{"compound": "splitting of CH3C(C)O* into CH3CC* and O* on Si-terminated RhSi(011) in the MnP structure type, indexed with b < a < c, precovered by 15.2 Si per square nanometre", "system": "A = 1.58 nm²", "method": "optB88-vdW//rev-vdW-DF2", "remark": "not checked against measurements; the surface itself rearranges", "reaction energy for separately adsorbed reactants and products [eV]": -0.75}
{"compound": "the reaction HCl* → Cl* + H* on Si-terminated NiSi2(111) precovered with 15.6 Ni per nm²", "system": "1.15 nm² cell", "method": "optB88-vdW//rev-vdW-DF2", "remark": "not checked against measurements", "reaction energy for separately adsorbed reactants and products [eV]": -0.52}
{"compound": "Ge(110) with a full layer of F, one on each top Ge atom", "system": "etch step (*Ge)(*GeF)GeF2 + Cl2(g) → (*Ge)GeClF2 + *GeClF (Cl2 breaking the Ge-Ge chain bond; once the site has reacted with 1 F2), cell area 1.36 nm²", "method": "RPBE//r2SCAN+rVV10", "remark": "not checked against measurements", "reaction energy ΔEr from the isolated reactants to the product [eV]": -1.29}
{"compound": "H-Si(100) surface (2×1, 1 H on each dimer atom)", "system": "etch step (*Si)2(*SiH)CH + H2O2(g) → (*Si)(*SiH)CH(OH) + *Si(OH) (H2O2 breaking the C-Si back bond; C in place of the reacting Si atom), in-plane cell area of 1.18 nm²", "method": "HSE06-D3(BJ)//r2SCAN+rVV10", "remark": "not checked against measurements", "energy of the product state with respect to the non-interacting reactants [eV]": -2.67}